Q: What does BEEF-vdW on rev-vdW-DF2 geometries give for an ordered monolayer of the carboxylic acid C12H25NO2 (R-COOH → RCOO* + ½ H2, R = 11-aminoundecyl) on bare Cu(111) surface (surface density 4.55 molecules per nm², 1 in each cell) (remark: this kind of calculation missed its lab check; such changes were mostly too negative)?
A: The WF shift vs. uncoated substrate is -1.74 eV.

Q: What does PBE0-D3(BJ)//ωB97X-D3(BJ) give for gaseous AlH2(OMe) (name: dihydrido(methoxo)aluminium) (remark: not checked against measurements)?
A: The ionization energy without geometry relaxation is 10.27 eV, the adiabatic ionization energy (AIE) is 9.61 eV, the adiabatic electron affinity Eea is 0.25 eV and the VDE of the anion is 0.98 eV.